Calculated properties

We ran r²SCAN on HSE06 geometries on Ge on La's site next to Si on La's site in hexagonal La2O3 (P-3m1) (charge -1, spin 1/2, about C1 symmetry, nucleus: La with 7 O at 2.39 to 2.88 Å, 3.48 Å from the atom with the most spin) (remark: this charge is never the stable one) and found that its net spin on the atom (in its Voronoi cell) is 0.081 electrons. When Tc on Zr's site in monoclinic ZrO2 (P21/c) (charge 0, spin 3/2, about C1 symmetry, nucleus: Tc with 6 O at 1.94 to 2.16 Å, part of the defect and with the most spin) is calculated with r²SCAN on HSE06 geometries, the net spin on the atom (in its Voronoi cell) is 2.382 electrons. When Ta$_\text{Hf}$ in HZO (HfZrO$_4$) (Pc, no. 7) (polar orthorhombic phase, Hf and Zr in alternate (001) planes, charge -2, spin 1/2, about C1 symmetry, nucleus: Hf with 7 O at 2.06 to 2.44 Å, 3.13 Å from the atom with the most spin) is calculated with r²SCAN on HSE06 geometries (remark: this charge is never the stable one), the net spin on the atom (in its Voronoi cell) is 0.086 electrons. We ran r²SCAN on HSE06 geometries on the Ti$_\text{Si}$–Cl$_\text{C}$ center in 4H-silicon carbide (4H polytype, charge +2, spin 1/2, on the quasi-cubic site of C and the quasi-cubic site of Si, about Cs symmetry, nucleus: Si with 3 C at 1.82 to 1.83 Å and 1 Cl at 2.28 Å, 3.9 Å from the atom with the most spin, mean of 2 alike) and found that its net spin on the atom (in its Voronoi cell) is 0.014 electrons. When the Pt$_\text{Si}$–Ga$_\text{Si}$ center in diamond cubic silicon (Fd$\bar{3}$m, no. 227) (charge 0, spin 1/2, about Cs symmetry, nucleus: Si with 3 Si at 2.34 to 2.36 Å and 1 Pt at 2.35 Å, 2.35 Å from the atom with the most spin) is calculated with DD-PBE0 on HSE06 geometries, the net spin on the atom (in its Voronoi cell) is 0.190 electrons. We ran PBEsol on HSE06 geometries on the V$_\text{Ga}$–S$_\text{As}$ center in zincblende gallium arsenide (charge -1, spin 1/2, about Cs symmetry, nucleus: As with 4 Ga at 2.45 to 2.47 Å, 4.16 Å from the atom with the most spin, mean of 2 alike) and found that its net spin on the atom (in its Voronoi cell) is 0.025 electrons. When Cd$_\text{Si}$ in zincblende SiGe (F$\bar{4}$3m, no. 216) (an ordered alloy, charge 0, spin 1, about C3v symmetry, nucleus: Si with 4 Ge at 2.38 to 2.41 Å, 2.38 Å from the atom with the most spin, mean of 6 alike) is calculated with HSE06 (remark: the ground state is unsure; probably depends on the cell's size), the net spin on the atom (in its Voronoi cell) is 0.035 electrons, the net p spin on the atom (in its PAW sphere) is 0.011 electrons and the net d spin on the atom (in its PAW sphere) is 0.003 electrons. We ran HSE06 on Fe$_\text{Ge}$ in germanium-I (at the measured lattice, charge -2, spin 2, about D2d symmetry, nucleus: Ge with 4 Ge at 2.43 to 2.46 Å, 4.01 Å from the atom with the most spin, mean of 4 alike) and found that its net spin on the atom (in its Voronoi cell) is 0.007 electrons, its net s spin on the atom (in its PAW sphere) is 0.002 electrons and its net p spin on the atom (in its PAW sphere) is 0.002 electrons. When the N$_\text{C}$–Mg$_\text{C}$ center in cubic carbon (C) (Fd$\bar{3}$m, no. 227) (charge 0, spin 1/2, about Cs symmetry, nucleus: C with 4 C at 1.49 to 1.56 Å and 1 Mg at 2.53 Å, 1.49 Å from the atom with the most spin, mean of 2 alike) is calculated with r²SCAN on HSE06 geometries, the net spin on the atom (in its Voronoi cell) is 0.004 electrons. When Lu on Hf's site next to Si on Hf's site in monoclinic HfO2 (P21/c) (charge 0, spin 1/2, about C1 symmetry, nucleus: Si with 5 O at 1.67 to 1.84 Å, part of the defect, 2.95 Å from the atom with the most spin) is calculated with DD-PBE0 on HSE06 geometries (remark: a lower, rearranged state exists), the net spin on the atom (in its Voronoi cell) is -0.004 electrons. We ran DD-PBE0 on HSE06 geometries on the F$_\text{O}$–Al$_\text{Sn}$ center in cassiterite (tin dioxide) (charge +1, spin 1/2, about Cs symmetry, nucleus: Sn with 6 O at 2.06 to 2.07 Å, 4.62 Å from the atom with the most spin) and found that its net spin on the atom (in its Voronoi cell) is 0.000 electrons. We ran HSE06 on the Zr$_\text{Si}$–C$_\text{O}$ center in low quartz (silica) (charge +1, spin 1/2, about C1 symmetry, nucleus: Si with 4 O at 1.59 to 1.65 Å, 2.73 Å from the atom with the most spin) (remark: a lower, rearranged state exists) and found that its net spin on the atom (in its Voronoi cell) is 0.007 electrons, its net p spin on the atom (in its PAW sphere) is 0.002 electrons and its net d spin on the atom (in its PAW sphere) is 0.003 electrons. When the P$_\text{In}$–P$_\text{In}$ center in zincblende indium phosphide (F$\bar{4}$3m, no. 216) (charge +1, spin 1/2, about C1 symmetry, nucleus: In with 4 P at 2.54 to 2.59 Å, 6.42 Å from the atom with the most spin) is calculated with HSE06 (remark: this charge is never the stable one), the net spin on the atom (in its Voronoi cell) is 0.024 electrons, the net s spin on the atom (in its PAW sphere) is 0.007 electrons, the net p spin on the atom (in its PAW sphere) is 0.012 electrons and the net d spin on the atom (in its PAW sphere) is 0.004 electrons. We ran r²SCAN on HSE06 geometries on the Hf$_\text{Ge}$–F$_\text{O}$ center in α-quartz germanium dioxide (charge 0, spin 1/2, about C1 symmetry, nucleus: Hf with 3 O at 1.90 to 1.93 Å and 1 F at 1.97 Å, part of the defect, 3.17 Å from the atom with the most spin) (remark: this charge is never the stable one) and found that its net spin on the atom (in its Voronoi cell) is 0.045 electrons. We ran r²SCAN on HSE06 geometries on Ge on Y's site in cubic Y2O3 (Ia-3) (charge 0, spin 1/2, on the Y site with 6 O at a mean 2.28 Å, about C3 symmetry, nucleus: Y with 6 O at 2.26 to 2.31 Å, 5.17 Å from the atom with the most spin, mean of 3 alike) (remark: this charge is never the stable one) and found that its net spin on the atom (in its Voronoi cell) is 0.001 electrons. When a Tc dopant on a Ga site in Ga1 P1 (charge -1, spin 1/2, about C3v symmetry, nucleus: Ga with 4 P at 2.34 to 2.37 Å, 3.93 Å from the atom with the most spin, mean of 3 alike) is calculated with DD-PBE0 on HSE06 geometries, the net spin on the atom (in its Voronoi cell) is 0.035 electrons. When N on O's site next to Ti on Hf's site in HfSiO4 (I41/amd) (charge 0, spin 1/2, about Cs symmetry, nucleus: Hf with 7 O at 2.10 to 2.28 Å and 1 N at 2.31 Å, 2.31 Å from the atom with the most spin) is calculated with DD-PBE0 on HSE06 geometries, the net spin on the atom (in its Voronoi cell) is -0.009 electrons. When the O$_\text{N}$–Hf$_\text{Si}$ center in beta-silicon nitride (P6$_3$/m, no. 176) (charge 0, spin 1/2, on the N site with 3 Si at a mean 1.73 Å, about Cs symmetry, nucleus: Hf with 4 N at 1.99 to 2.61 Å and 1 O at 2.08 Å, part of the defect and with the most spin) is calculated with r²SCAN on HSE06 geometries (remark: this charge is never the stable one), the net spin on the atom (in its Voronoi cell) is 0.449 electrons. We ran PBEsol on HSE06 geometries on the Y$_\text{Ti}$–N$_\text{O}$ center in anatase titanium dioxide (I4$_1$/amd, no. 141) (charge -1, spin 1/2, about C2v symmetry, nucleus: Y with 5 O at 2.12 to 2.24 Å and 1 N at 2.34 Å, part of the defect, 2.34 Å from the atom with the most spin) (remark: this charge is never the stable one) and found that its net spin on the atom (in its Voronoi cell) is 0.009 electrons.